{"compound": "amorphous In-Ga-Zn oxide (In:Ga:Zn = 3:1:1)", "system": "O atom (bonded to 2 In and 2 Zn; 3.07 Å from the defect) at interstitial H (charge -1; as a hydroxyl; nearest metals In at 2.3 Å, Zn at 2.3 Å, Zn at 2.6 Å, In at 2.7 Å and In at 2.8 Å)", "method": "r2SCAN meta-GGA", "remark": "such values missed their lab check; a learned potential made the glass; it may ionize in a larger cell; metals trap two of the electrons, and in HSE06 such forms are almost never as stable as charge +1", "¹⁷O quadrupolar coupling constant C_Q [MHz]": 4.23, "asymmetry parameter η of the electric field gradient tensor": 0.36}
{"compound": "Ge (germanium)", "space_group": "Fd-3m, cubic", "system": "ordered substitutional alloy with As occupying 1/16 of the Ge sites, charge-neutral Ge15As cell with F-43m symmetry, under [111] uniaxial tensile stress, remaining stresses zero", "method": "r2SCAN meta-GGA", "true stress σ at a tensile strain of 15% [GPa]": 11.9, "true stress σ at a tensile strain of 17.5% [GPa]": 12.4, "true stress σ at a tensile strain of 20% [GPa]": 12.4, "true stress σ at a tensile strain of 22.5% [GPa]": 9.88}
{"compound": "bare α-quartz SiO2(0001), closed by siloxane bridges", "system": "band of the symmetric C-H stretch of CH3 bonded to Si (3 modes per cell) at the reacting site after the step SiMe3(NMe2) → SiMe3* + NMe2*, 1.4 nm² cell", "method": "r2SCAN+rVV10", "remark": "such values missed their lab check in r2SCAN+rVV10; the product may have lower forms", "harmonic wavenumber of the lowest mode in the band [1/cm]": 3014, "ω_harm (highest mode of the band) [1/cm]": 3027}
{"compound": "non-polar orthorhombic (Pbcn) Hf0.5Zr0.5O2", "system": "clamped to the polar phase's (101) plane at +2% biaxial strain, in its own lowest orientation, one quasi-random Hf16Zr16O64 cell", "method": "r2SCAN+rVV10", "remark": "not checked against measurements", "ΔE relative to the polar Pca2_1 film [meV per formula unit]": 67.0}